Computed values

Within r²SCAN+rVV10//rev-vdW-DF2, the surface reaction CH3C(C)CH_ads → CH3CC_ads + CH_ads over Ru(10-11) (remark: the same calculation in rev-vdW-DF2 missed its lab check) is found to have an activation barrier from the adsorbed reactant of 0.63 eV. Within optB88-vdW//rev-vdW-DF2, *SiH4 → *SiH3 + *H on Mo(110) predosed with silicon to 10.7 atoms nm⁻² (1.12 nm² of surface per periodic cell) (remark: the same calculation in rev-vdW-DF2 missed its lab check on clean surfaces' barriers) is found to have an activation barrier from the adsorbed reactant of 0.36 eV, a reverse activation barrier from the separately adsorbed products of 1.29 eV and an energy of the transition state relative to the gas-phase reactant of 0.06 eV.